CuAgCdSnSSe3 (P1, no. 1) | r2SCAN+D3(BJ) (remark: doubtful: it includes the strain energy of another functional's geometry) | energy of mixing from Ag2CdSnSSe3 and Cu2CdSnSSe3 in the Cm structure -1.338 meV/atom